Calculated properties

## NiO (nickel oxide) (R-3m, #166), neutral O self-interstitial, 28-atom cell
PBEsol+U results
net μ_spin per cell: 0.000 μB
largest local magnetic moment (spin contribution): 1.630 μB

## BiSbS3 (Cm, #8), Pb replacing Bi (3-fold site), 1 in 6
PBE+D3 results
remark: doubtful
net μ_spin per cell: 0.002 μB
largest local magnetic moment (spin contribution): 0.000 μB

## AlBSb2 (P-4m2, #115), Ge replacing B, 1 in 8
GGA-PBEsol results
remark: doubtful
net μ_spin per cell: 0.296 μB
largest local magnetic moment (spin contribution): 0.028 μB

## SiGe3 (P-6m2, #187), neutral Ge monovacancy (site 1 of 3), 32-atom cell
PW91 results
remark: doubtful
net μ_spin per cell: 0.333 μB
largest local magnetic moment (spin contribution): 0.099 μB

## AlInN2 (P3m1, #156), neutral Al monovacancy, under +1.6% of biaxial strain in the (0001) plane (on the ordered crystal's own axes), 36-atom cell
GGA-PBEsol results
net μ_spin per cell: 2.96 μB

## Mn2BaSb2 (I4/mmm, #139), neutral Sb monovacancy, 25-atom cell
r²SCAN results
net μ_spin per cell: 1 μB
largest local magnetic moment (spin contribution): 4.256 μB

## GaP (gallium phosphide), Pb replacing Ga, 1 in 16
WC results
remark: doubtful
net μ_spin per cell: 0.001 μB
largest local magnetic moment (spin contribution): 0.000 μB

## TiZrS4 (P-3m1, #164), neutral Zr monovacancy, 24-atom cell
vdW-DF-C09 results
remark: doubtful: the moment doesn't fit the electron count, so bands are partly filled on this k-mesh
net μ_spin per cell: 1.808 μB
largest local magnetic moment (spin contribution): 0.284 μB

## PbF2 (Fm-3m), S substituting for F, 1 in 16
RPBE results
net μ_spin per cell: 1 μB
largest local magnetic moment (spin contribution): 0.312 μB

## WZ indium phosphide, Ge replacing In, 1 in 18
r²SCAN+rVV10 results
remark: doubtful
net μ_spin per cell: 0.250 μB
largest local magnetic moment (spin contribution): 0.028 μB

## Ta3NbN4O4 (Cm), Ti substituting for Ta (site 1 of 3), 1 in 12
PBEsol+U results
net μ_spin per cell: 0.992 μB
largest local magnetic moment (spin contribution): 0.184 μB

## BiNaSSe (R3m, #160), neutral Bi-on-Se antisite, 28-atom cell
GGA-PBEsol results
net μ_spin per cell: 0.932 μB
largest local magnetic moment (spin contribution): 0.202 μB

## sillimanite (Al2SiO5) (Pnma), Zn substituting for Al (6-fold site), 1 in 8
GGA-PBE results
net μ_spin per cell: 0.985 μB
largest local magnetic moment (spin contribution): 0.123 μB

## AlGaIn4N6 (P3m1, #156), neutral In monovacancy (site 3 of 4), 36-atom cell
GGA-PBE results
net μ_spin per cell: 2.998 μB
largest local magnetic moment (spin contribution): 0.765 μB

## VTi2HfO8 (Pm, #6), Fe replacing Ti (site 2 of 2), 1 in 4
BLYP results
remark: doubtful: the moment doesn't fit the electron count, so bands are partly filled on this k-mesh
net μ_spin per cell: 5.894 μB
largest local magnetic moment (spin contribution): 3.846 μB

## InTeI, Sb substituting for Te in a sheet, 25% Sb
DFT-LDA results
remark: doubtful
net μ_spin per cell: 0.117 μB
largest local magnetic moment (spin contribution): 0.034 μB

## SnGeSiN4 (Pm, #6), Ga replacing Sn (site 1 of 2), 1 in 4
GGA-PBE results
remark: doubtful
net μ_spin per cell: 0.217 μB
largest local magnetic moment (spin contribution): 0.122 μB

## AlInCu2O4 (P-3m1, #164), neutral Cu-on-In antisite, 32-atom cell
revPBE+D3(BJ) results
remark: doubtful: the moment doesn't fit the electron count, so bands are partly filled on this k-mesh
net μ_spin per cell: 1.799 μB
largest local magnetic moment (spin contribution): 0.710 μB

## WVS2Se2 (P-6m2), Bi substituting for Se, 1 in 8
GGA-PBE results
remark: doubtful
net μ_spin per cell: 1.064 μB

## shandite SnInCo3S2, Sb replacing Sn, 1 in 4
PW91 results
net μ_spin per cell: 1 μB
largest local magnetic moment (spin contribution): 0.109 μB

## Ge4Si (C2/m, #12), neutral Ge monovacancy (site 1 of 4), 30-atom cell
GGA-PBE results
remark: doubtful
net μ_spin per cell: 0.212 μB
largest local magnetic moment (spin contribution): 0.019 μB

## Zr3TiO8 (Fmm2), N substituting for O (3-fold site), 1 in 16
GGA-PBE results
remark: doubtful: it relaxed to a cell whose proportions differ from the given one's by over 8%
net μ_spin per cell: 1 μB
largest local magnetic moment (spin contribution): 0.518 μB

## GaInN2 (P-4m2, #115), Co replacing Ga, under -2% of biaxial strain in the (001) plane, 1 in 8
GGA-PBE results
net μ_spin per cell: 4.078 μB
largest local magnetic moment (spin contribution): 2.628 μB

## Mn3Cd2Te5 (Cm, #8), Sb replacing Te (site 4 of 5), 1 in 15
GGA-PBEsol results
remark: not the ground state
net μ_spin per cell: 43.99 μB
largest local magnetic moment (spin contribution): 4.284 μB

## AlN (aluminum nitride), Ge replacing N, under +2.4% of biaxial strain in the (0001) plane, 1 in 24
r²SCAN+D3(BJ)-ATM results
net μ_spin per cell: 1 μB
largest local magnetic moment (spin contribution): 0.166 μB

## ZrTi3O8 (C222), neutral O vacancy (site 1 of 3), 36-atom cell
GGA-PBEsol results
remark: doubtful
net μ_spin per cell: 0.258 μB
largest local magnetic moment (spin contribution): 0.043 μB

## GaAlNP (P3m1), Fe substituting for Ga, 1 in 9
GGA-PBEsol results
remark: doubtful: the moment doesn't fit the electron count, so bands are partly filled on this k-mesh
net μ_spin per cell: 4.372 μB
largest local magnetic moment (spin contribution): 3.360 μB

## zincblende gallium nitride (F-43m, #216), Si replacing N, 1 in 16
GGA-PBE results
net μ_spin per cell: 0.925 μB
largest local magnetic moment (spin contribution): 0.138 μB

## Mg3SSe2 (Imm2, #44), In replacing Mg (next to 1 S and 3 Se), 1 in 15
HSE results
remark: doubtful
net μ_spin per cell: 1 μB

## Li2InFeO4 (F222), Co substituting for Fe, 1 in 4
GGA-PBE results
remark: doubtful
net μ_spin per cell: 3 μB

## GeTi3O8 (C222), N substituting for O (site 1 of 3), 12.5% N
GGA-PBEsol results
net μ_spin per cell: 1 μB
largest local magnetic moment (spin contribution): 0.505 μB

## SnNaSb (P63mc, #186), neutral Sn monovacancy, 24-atom cell
r²SCAN results
remark: doubtful: the moment doesn't fit the electron count, so bands are partly filled on this k-mesh
net μ_spin per cell: 0.776 μB
largest local magnetic moment (spin contribution): 0.110 μB